Hf7C3 in No. 166, Sc_Hf (site 2 of 4), 1 out of 28 / DFT (r2SCAN) (remark: doubtful) / substitution energy 0.76 eV
FrAsSe3 in No. 4, neutral V_Fr, 30 atoms per supercell / DFT-PBEsol (remark: doubtful: the moment doesn't fit the electron count, so bands are partly filled on this k-mesh) / net spin moment of the cell 0.662 μB / largest spin moment on one atom 0.053 μB
Mg4Pd3In in P4/mmm, Al substituting for Mg, 1 in 16 / DFT (r2SCAN) / lattice constant a 4.414 Å / lattice constant c 6.997 Å / mean distance from the doped site to its 13 nearest neighbours 2.880 Å / change in volume per atom -0.540 %
ZnIn2SnN4 in No. 25 / GAM / shear modulus (Hill average) 58.63 GPa / Young's modulus (Hill average) 149.1 GPa / highest zone-centre vibration of the computed cell 593.7 cm⁻¹ / Poisson's ratio (Hill average) 0.271 / longitudinal speed of sound in a polycrystal 5.458 km/s / transverse speed of sound in a polycrystal 3.059 km/s
Mg2RhAl3 in No. 166, Au_Rh, 1 out of 4 / hybrid DFT (HSE06) (remark: doubtful) / density of states within about 0.4 eV of the Fermi level 0.280 states/eV per atom
SnGe5 in No. 25, neutral V_Sn, 24-atom simulation cell, Sn-rich chemical potentials / hybrid DFT (HSE06) (remark: doubtful: it includes the strain energy of another functional's geometry) / defect formation energy 2.88 eV
Mg2Hf3ZrIn2 in Fmmm / r²SCAN+SOC (remark: doubtful: it includes the strain energy of another functional's geometry) / energy of mixing from MgZr2In and MgHf2In in the P4/mmm structure -1.385 meV/atom
Ti8Ta in I4/mmm, (110) surface, 6.1 Å film / DFT-PBEsol / surface energy 1.77 J/m2
CdNbVO6 in No. 38 / SG4 / elastic Debye temperature 239.9 K
Y2Ag2SeSTe2 in No. 8 / r²SCAN+D3(BJ) / volume 26.0 Å³/atom
Ca3Pt2Rh2Ge4 in No. 12, Si_Ge (3-fold site), 1 out of 12 / AM05 (remark: doubtful: it includes the strain energy of another functional's geometry) / substitution energy -0.26 eV
(001) PdTeI surface in No. 131, 8.4 Å thick film / DFT-PBEsol / surface energy 0.23 J/m2